DFT results

formula, symmetry, case, method, result
γ-MgH2, No. 60, +0.8% [010] uniaxial strain, TM, reciprocal of the direction-averaged inverse hole effective mass 1.222 mₑ; E_strain 0.072 meV/atom; longitudinal stress in uniaxial tension (+) or compression (−) 0.520 GPa
AgKC2N2, No. 166, -, TASK, reciprocal of the direction-averaged inverse hole effective mass 3.643 mₑ